Computed values

DFT (LDA) gives the (11-20) surface of AgAl [R-3m] (13.3 Å film) a work function of 4.6 eV. revPBE predicts that a (010)-oriented slab of BaScGeSi (roughly 8 angstroms thick, using the ordered phase's crystallographic axes, outermost germanium atoms replaced by tin) has a work function of 2.2 eV. DFT-PBEsol predicts that a (110)-oriented ZnSnSb<sub>2</sub> surface [I-42d] (6.7 Å thin film) has a work function of 4.7 eV. DFT-PBE predicts that a (110)-oriented slab of ScInN<sub>2</sub> (around 9 Å thick, {100} surface in the parent cubic setting, substitutional Ga on the outermost Sc sites) (remark: doubtful) has a work function of 4.6 eV. DFT-r2SCAN predicts that a (110)-oriented slab of CoNiAl<sub>2</sub> (thickness: approx. 10 Å) (remark: doubtful) has a work function of 4.8 eV. DFT-r2SCAN predicts that a (11-20)-oriented B<sub>2</sub>AsSb surface [R3m] (5.3 Å thin film) has a work function of 5.5 eV. DFT-PBE predicts that a (10-10) film of Ti (about 11 Å thick, with Ta for the outermost Ti) has a work function of 3.9 eV. DFT-PBE predicts that a (100)-oriented ScTaRu<sub>2</sub>Si<sub>2</sub> surface [Pmn2<sub>1</sub>] (4.0 Å thin film) has a work function of 4.0 eV. PW91 gives the (010) surface of TiPdSi2 [P21/m] (7.0 Å film) a work function of 4.4 eV. DFT-PBEsol predicts that a (100)-oriented slab of Li<sub>2</sub>VAlO<sub>4</sub> (roughly 10 angstroms thick, using the ordered phase's crystallographic axes, outermost vanadium atoms replaced by chromium) has a work function of 3.2 eV. DFT-PBEsol gives a (11-20)-oriented slab of AuPdSn<sub>2</sub> (thickness of about 8 Å, with substitution of the outermost Sn by Ag) a work function of 4.9 eV. DFT (LDA) predicts that a (101)-oriented Ti<sub>4</sub>NbRu<sub>5</sub> surface [P4/m] (8.4 Å thin film) has a work function of 3.6 eV. AM05 predicts that a (101)-oriented NiRu surface [P4/mmm] (17.0 Å thin film) has a work function of 5.0 eV. rev-vdW-DF2 predicts that a (010)-oriented Ag<sub>2</sub>CuSn surface [P2<sub>1</sub>/m] (9.1 Å thin film) has a work function of 4.6 eV. optB88-vdW gives a (100)-oriented D022 NbAl<sub>3</sub> surface [I4/mmm] (7.6 Å thin film) a work function of 4.5 eV. DFT-PBEsol gives the (010) surface of marcasite-type RuTe2 [Pnnm] (16.0 Å film) a work function of 4.6 eV. RPBE predicts that a (001)-oriented ReSTe surface [F-43m] (15.3 Å thin film) has a work function of 4.6 eV. DFT-PBEsol gives a (100)-oriented W<sub>2</sub>MoSi<sub>6</sub> surface [Fmmm] (9.1 Å thin film) a work function of 4.4 eV. PBE+D3(BJ) gives a 2D slab of TiSSe [P3m1] (2L) (remark: doubtful) a work function of 5.5 eV. DFT-r2SCAN predicts that a (100)-oriented slab of IrCoGeSi (roughly 14 angstroms thick, using the ordered phase's crystallographic axes, outermost germanium atoms replaced by tantalum) has a work function of 4.1 eV. DFT-PBE gives a (110)-oriented TaNbRu<sub>2</sub> surface [P4/mmm] (4.3 Å thin film) a work function of 4.3 eV. DFT-r2SCAN gives a 2D slab of C [R-3m] (2L) (remark: doubtful) a work function of 4.3 eV. Measurements on C (graphene) find a work function of 4.5 eV (monolayer, pristine, undoped). DFT-r2SCAN predicts that a (110)-oriented RuNiSi<sub>2</sub> surface [P4/mmm] (8.2 Å thin film) has a work function of 4.7 eV. DFT-PBE gives a (11-20)-oriented slab of In<sub>2</sub>PSb (roughly 8 angstroms thick, using the ordered phase's crystallographic axes, outermost phosphorus atoms replaced by arsenic) a work function of 4.5 eV.